formula  space group  system  functional  remark  result
strontium titanium technetium oxide Sr3Ti2TcO9  C2/c  -  r2SCAN+U  -  mean atomic volume 12 Å3/atom
ordered Hf0.25Zr0.75O2  P-1  -  DFT (r2SCAN)  -  enthalpy of formation -3.8 eV atom⁻¹
ScNiBe2  R-3m  (10-11) surface, no spin  DFT (r2SCAN)  -  vacuum work function 3.1 eV
FeSnSe2O6  P1  -  r2SCAN+U+rVV10  -  max. atomic moment 3.79 μ_B; magnetization 0.00 T; FM stabilisation energy against the most favourable competing order -14 meV per magnetic atom
iron gallium oxide Fe5Ga3O12  Cm  -  r2SCAN+U  -  enthalpy of formation -1.8 eV atom⁻¹
HfNbNi2 intermetallic  P4/nmm  -  DFT (r2SCAN)  -  mean atomic volume 15 Å3/atom
Mn3Al5 intermetallic  I4/mmm  -  DFT (r2SCAN)  -  enthalpy of formation -0.3 eV atom⁻¹
KIrO4  I41/amd  -  hybrid DFT (HSE06)  -  calculated Eg (direct) 2.03 eV
strontium niobium selenide SrNbSe3  Pnma  -  r2SCAN+rVV10  -  mean atomic volume 25 Å3/atom
SnRu2Se4  Pnma  -  r2SCAN+rVV10  -  density 7.17 g/cm³; energy above the lowest-energy combination of other phases 265 meV atom⁻¹; E_coh per atom 4.19 eV atom⁻¹
gold fluoride AuF  Cmcm  -  DFT (r2SCAN)  -  enthalpy of formation -0.7 eV atom⁻¹
B6 K2 O1 Si2  R-3m  -  DFT (r2SCAN)  -  enthalpy of formation -0.5 eV atom⁻¹
La3Al7  Cmcm  -  DFT (r2SCAN)  -  density 4.11 g/cm³; energy above the lowest-energy combination of other phases 19 meV atom⁻¹; E_coh per atom 4.19 eV atom⁻¹; electronic DOS g(EF) 0.44 per eV per atom
NiPd13Cu18  Fm-3m  -  DFT (r2SCAN)  the magnetic order is undecided  max. atomic moment 0.34 μ_B; magnetization 0.01 T; magnitude of the spin polarisation of the Fermi-level density of states 16 %
Cd1 Se2 Te1 Zn2 (22-1) surface  Cc  -  r2SCAN+rVV10  -  surface energy 0.6 J m-2
PdPtZn2  I4/mmm  -  DFT (r2SCAN)  the crystal is unstable  energy change ΔE_rxn on separating out solid Zn 0.92 eV per Zn atom